Simulation summary

r²SCAN+SOC predicts that the lithium lanthanum germanide LiLaGe₂ (Pnma) (remark: The undoped crystal's own electrons and holes change the coefficient by 10 μV/K or more up to 10²¹ per cm³ at 300 K, up to 10²¹ at 600 K and up to 10²¹ at 900 K, and the second set's often at heavier doping and lower temperature too. Those values, of which some even have their sign reversed, hang on the overlap, and on giving electrons and holes the same relaxation time. r2SCAN can close a real gap. HSE06 gives these bands no gap) has an intrinsic c-axis conductivity normalised by the relaxation time τ at room temperature of 43 ×10¹⁸ per Ω m s, an intrinsic c-axis conductivity normalised by the relaxation time τ at 600 K of 45 ×10¹⁸ per Ω m s and an intrinsic c-axis conductivity normalised by the relaxation time τ at 900 K of 45 ×10¹⁸ per Ω m s.
r²SCAN+rVV10 predicts that C₄H₆FN₃Zn (I4̄2d) has an averaged Zn self-IFC of 170 N/m, an averaged C self-IFC of 836 N/m, an averaged N self-IFC of 634 N/m, an averaged H self-IFC of 225 N/m and an averaged F self-IFC of 103 N/m.
HSE predicts that FeSn₂C₆N₆ (P3̄) has a high-frequency dielectric constant of 3.74, a n of 1.93, a birefringence magnitude of 0.120, a R (below Eg) of 0.101 and an electronic polarizability volume of 26.2 Å³ per formula unit.
HSE06+SOC gives electrons in the conduction band of Ag₄SO₄Te (P2₁3) a peak thermoelectric power factor per relaxation time at room temperature of 2.3 ×10¹⁰ W/(m K² s), a peak thermoelectric power factor per relaxation time at 600 K of 6.3 ×10¹⁰ W/(m K² s) and a peak thermoelectric power factor per relaxation time at 900 K of 11 ×10¹⁰ W/(m K² s).
r²SCAN predicts that orthorhombic SnF₂ has a na of 1.785, a refractive index nb (E ∥ b) of 1.807 and a nc of 1.808.
r²SCAN+SOC predicts that electrons in the conduction band of beta-Bi₂Rh (remark: The undoped crystal's own electrons and holes change the coefficient by 10 μV/K or more up to 10²⁰ per cm³ at 300 K, up to 10²¹ at 600 K and up to 10²¹ at 900 K, and the second set's often at heavier doping and lower temperature too. Those values, of which some even have their sign reversed, hang on the overlap, and on giving electrons and holes the same relaxation time. HSE06 gives these bands no gap) has a peak thermoelectric power factor per relaxation time at room temperature of 2.5 ×10¹⁰ W/(m K² s), a peak thermoelectric power factor per relaxation time at 600 K of 4.6 ×10¹⁰ W/(m K² s) and a peak thermoelectric power factor per relaxation time at 900 K of 3.5 ×10¹⁰ W/(m K² s).
HSE06+SOC predicts that SnSrOTe (Pnma) has an intrinsic a-axis conductivity per unit relaxation time (σa/τ) at T = 900 K of 0.0012 ×10¹⁸ per Ω m s, a b-axis electrical conductivity per relaxation time σ/τ of the undoped material at 900 K of 0.0022 ×10¹⁸ per Ω m s and an intrinsic c-axis conductivity normalised by the relaxation time τ at 900 K of 0.00028 ×10¹⁸ per Ω m s.
PBEsol+SOC predicts that Hf2AlN MAX phase (P63/mmc) has a (1/ρ)(dρ/dT) at room temperature of 0.40 % per K, an electrical resistivity at 77 K of 2.4 μΩ·cm, a ρ_wire (8 nm, 300 K, best of three axes) of 33 μΩ·cm, a 300 K current-weighted mean free path of conduction electrons of 8.7 nm, a τ_Drude (300 K) of 15 fs and an electronic thermal conductivity κe at room temperature estimated using the Wiedemann-Franz law of 37 W/(m K).